LiMnCrF6 (R3) | DFT (PBE) | formation energy: -2.62 eV/atom